{"compound": "Mn3Pb", "space_group": "Fm-3m", "method": "DFT-HSE06", "remark": "not the ground state", "theoretical Eg [eV]": 0.00}
{"compound": "trigonal Sc3Rh2", "space_group": "P-3m1", "method": "DFT-HSE06", "theoretical Eg [eV]": 0.00}
{"compound": "beta-SeO2", "system": "-0.8% (001) biaxial strain", "method": "HSE06+D3(BJ)", "theoretical Eg [eV]": 5.38}
{"compound": "rhombohedral CaMnF6", "space_group": "R-3", "system": "+1.5% (0001) biaxial strain, out-of-plane dimension fixed", "method": "DFT-HSE06", "theoretical Eg [eV]": 5.60}